{"formula": "HMe-amd adsorbed on Al/Sc-terminated Al3Sc(111)", "case": "HMe-amd: N,N'-dimethylacetamidine", "xc": "detailed balance with unit sticking on r2SCAN+rVV10//rev-vdW-DF2", "remark": "the same calculation in rev-vdW-DF2 missed its lab check on binding energies", "desorption rate constant at 200 °C, log10(k/s⁻¹)": 0.6, "desorption rate constant at 300 °C, log10(k/s⁻¹)": 3.9, "desorption rate constant at 400 °C, log10(k/s⁻¹)": 6.2}
{"formula": "amorphous oxide with a metal composition of In:Ga:Zn = 2:1:1", "case": "O atom (bonded to 1 In, 1 Ga and 2 Zn; 3.37 Å from the defect) at interstitial H (charge -1; as a hydroxyl; nearest metals Ga at 2.3 Å, Zn at 2.5 Å, In at 2.7 Å, In at 2.8 Å and Zn at 2.8 Å)", "xc": "LAK on r2SCAN geometries", "remark": "such values missed their lab check; a learned potential made the glass; it may ionize in a larger cell; metals trap two of the electrons, and in HSE06 such forms are almost never as stable as charge +1; includes a lasting rearrangement of the glass; the sign means little, as η is near 1", "nuclear quadrupole coupling constant C_Q of ¹⁷O [MHz]": 0.97}
{"formula": "zincite (ZnO)", "case": "Li_i–S_O, charge +1, atom: S with 4 Zn at 2.25 to 2.27 Å and 1 Li at 2.57 Å, part of the defect", "xc": "PBEsol ΔSCF on r2SCAN geometries", "remark": "such values missed their lab check, which had only other elements", "S 2p core-level binding energy shift relative to substitutional S on the O site in charge state 0 [eV]": 0.52}
{"formula": "alpha-quartz SiO2", "sg": "P3221", "case": "C_i, ground-state configuration in each charge state", "xc": "DFT (r2SCAN)", "remark": "not checked against measurements", "(1−/2−) double acceptor level above the valence band [eV]": 6.03, "pressure coefficient of the (-1/-2) transition level relative to the valence band maximum [meV/GPa]": 3, "pressure coefficient of the (-1/-2) transition level relative to the conduction band, as depth below the CBM [meV/GPa]": 90}
{"formula": "Ir(111)-(2×2) with 0.25 ML of O in fcc sites", "case": "surface Ir atom (bonded to O and 9 Ir, and to O of the adsorbate; 1.1 Å below the adsorbate-free surface's top heavy atom; one of 2 alike) beside adsorbed atomic O, adsorption density 0.98 nm⁻²", "xc": "r2SCAN ΔSCF on r2SCAN+rVV10 geometries", "EB(Ir 4f7/2) (EF = 0, calibrated to one experimental line) [eV]": 61.02, "Ir 4f7/2 CLS relative to the substrate component [eV]": 0.21, "initial-state part of BE(Ir 4f7/2) − BE(substrate Ir 4f7/2) [eV]": 0.16, "relaxation contribution to the Ir 4f7/2 chemical shift with respect to the substrate peak [eV]": 0.05}
{"formula": "β-Si3N4", "sg": "P63/m", "case": "Mg_Si–C_Si, charge 0, atom: N with 1 C at 1.32 Å, 1 Si at 1.73 Å and 1 Mg at 2.00 Å, 1.3 Å from the defect", "xc": "DFT (r2SCAN)", "ground-state Bader charge of N [e]": -1.81, "change in N Bader charge relative to the perfect crystal [e]": 0.50}
{"formula": "reaction of HCl with Si(OH)3(OSiH3) in water to give SiH3(OH) and SiCl(OH)3", "case": "purely implicit solvation in pure water, undissociated molecules at 1 M", "xc": "LC-ωPBE-D3(BJ)/SMD//B3LYP-D4", "remark": "checked against only a few measurements", "reaction free energy at 25 °C [kJ/mol]": 14.6}
{"formula": "w-ZnO:Ca with Ca at 25% of cation sites", "case": "(0001) film, -3% biaxial strain, one Zn36Ca12O48 SQS", "xc": "DFT (LDA)", "remark": "not checked against measurements", "electromechanical coupling coefficient k_t² [%]": 8.0}
{"formula": "alpha-Ge", "case": "Ag_Ge, μ_tot(q = -2) = 1 μB, μ_tot(q = -3) = 0 μB", "xc": "HSE06 + one-dimensional multiphonon theory", "remark": "such values missed their lab check badly, and real capture can be far faster", "σn (direct multiphonon, 300 K, q = -2) [cm²]": 4.7e-20, "σn (direct multiphonon, 150 K, q = -2) [cm²]": 1.6e-20, "σn (direct multiphonon, 450 K, q = -2) [cm²]": 6.7e-20, "direct multiphonon electron capture coefficient at 300 K for the defect in charge state -2 [cm³/s]": 1.2e-12, "Ea of the electron capture cross section around 300 K, defect initially in charge state -2 [eV]": 0.03}
{"formula": "a free-standing (010) film of 6 cation layers cut from polar orthorhombic (Pca21) HfO2", "case": "polar axis c, with 2 NH3 taken up on each face per 26 Å² cell", "xc": "r2SCAN on r2SCAN+rVV10 geometries", "remark": "not checked against measurements; sensitive to the arrangement of H", "magnitude of the vacuum-level step across the film [eV]": 0.01}
{"formula": "amorphous Al2O3 with 7.2 OH per nm²", "case": "tetrakis(dimethylamido)hafnium adsorbed on a full inhibitor layer of (dimethylamino)trimethylsilane (bound by SiMe3(NMe2) + H* → SiC3H9* + C2H7N; 2.7 per nm²), less one molecule per cell,, 1.11 nm² cell, gas at 10 Pa", "xc": "transition-state theory on r2SCAN+rVV10", "remark": "not checked against measurements; one patch of a glass that a learned potential made; the slab has a lower form; with estimated vibrations", "base-10 logarithm of the equilibrium fractional coverage of the intact adsorbate at 250 °C, without reactions": -6.0}
{"formula": "diamond cubic Si", "case": "Mn_i–B_Si, ground-state configuration in each charge state", "xc": "DD-r2SCAN", "defect relaxation volume in charge state +1 at EF = E_VBM [Å^3]": -7.2, "relaxation volume for q = +1, EF at the CBM [Å^3]": -9.9, "strain derivative of the defect formation energy, dE_f/dε, for biaxial tension in the (001) plane, q = +1, EF at the VBM [meV/%]": 56, "minimum ∂E_form/∂ε over orientations, uniaxial tension along [110] with lateral relaxation, charge state +1, Fermi level at Ev [meV/%]": 15, "strain coefficient of the formation energy (tension positive) for uniaxial loading along [110] with free lateral relaxation, most positive over orientations, charge +1, Fermi level at EV [meV/%]": 37}